{"compound": "Pt3NiO8", "system": "neutral Ni-on-Pt antisite in a sheet, 36-atom cell", "method": "DFT (PBEsol)", "distance between the outermost atomic planes [Å]": 1.927, "average outward movement of the atoms coordinating the defect site [Å]": -0.102, "maximum atomic displacement in the host lattice [Å]": 0.117}
{"compound": "Zn2IrSr (10-10) surface", "space_group": "P6_3/mmc", "system": "3.7 Å slab", "method": "DFT (PBEsol)", "WF [eV]": 3.92}
{"compound": "AgScTe2O8 (010) surface", "space_group": "Cmmm", "system": "3.6 Å slab", "method": "r2SCAN meta-GGA", "surface energy per unit area [J/m²]": 0.47}
{"compound": "InAuPd2Sc4 (11-20) surface", "space_group": "R-3m", "system": "9.5 Å slab", "method": "r2SCAN meta-GGA", "WF [eV]": 3.65}
{"compound": "ordered ScSe0.5S0.5", "space_group": "R3m", "method": "AM05", "remark": "doubtful: the average over energy may be far from the value at the Fermi level itself, and can even change the other way", "DOS within ~0.4 eV of EF [states/eV per atom]": 0.356}
{"compound": "phi-In2Ag", "space_group": "I4/mcm", "system": "indium-site chromium, 1 of 16 replaced", "method": "r2SCAN+rVV10", "DOS within ~0.4 eV of EF [states/eV per atom]": 0.383, "spin polarization near the Fermi level [%]": 1.51, "total magnetization of the cell [μB]": 4.369, "largest on-site spin moment [μB]": 4.242}
{"compound": "Sr2AuAl", "space_group": "R3m", "method": "DFT-LDA", "DOS within ~0.4 eV of EF [states/eV per atom]": 0.765}
{"compound": "ordered PbSn2S1.5Se1.5", "space_group": "P2/m", "system": "tin-site gallium (site 1 of 2), 1 of 8 replaced", "method": "DFT-LDA", "remark": "doubtful: it includes the strain energy of another functional's geometry", "substitution energy E_sub [eV]": 0.24}
{"compound": "Zr3SSe4Te", "space_group": "P3m1", "system": "sulfur-site iodine, 1 of 4 replaced", "method": "vdW-DF2", "DOS within ~0.4 eV of EF [states/eV per atom]": 0.274}
{"compound": "Hf6ZnSn2", "system": "(10-10) film, about 13 Å thick (on the ordered crystal's own axes), with Pb for the outermost Sn", "method": "HSEsol", "WF [eV]": 4.09}
{"compound": "BiSrBa", "space_group": "P4/nmm", "method": "r2SCAN+rVV10", "computed bandgap [eV]": 0.00}
{"compound": "ordered Hg0.5Zn0.5Te (100) surface", "space_group": "Pmn2_1", "system": "8.9 Å slab", "method": "HSE06 hybrid DFT", "mean distance to the closest neighbouring atom [Å]": 2.661, "film thickness (nucleus to nucleus) [Å]": 7.365, "separation of the closest pair of atoms [Å]": 2.603}
{"compound": "CdZn7S8", "space_group": "Pm", "method": "PBE0", "computed maximum gap around the Fermi energy [eV]": 3.749, "computed energy gap between occupied and unoccupied states [eV]": 3.749}
{"compound": "ZnCd2S2Te (010) surface", "space_group": "Imm2", "system": "6.3 Å slab", "method": "SG4", "remark": "doubtful: it includes the strain energy of another functional's geometry", "surface energy per unit area [J/m²]": 0.37}
{"compound": "alpha-Sr2VO4", "space_group": "I4/mmm", "system": "Ca substituting for Sr, 1 in 10", "method": "r2SCAN meta-GGA", "substitution energy E_sub [eV]": 0.04}
{"compound": "MgCd2ZnTe4", "space_group": "R3m", "system": "P substituting for Te (next to 1 Cd and 3 Zn), 1 in 16", "method": "vdW-DF2", "substitution energy E_sub [eV]": 1.34}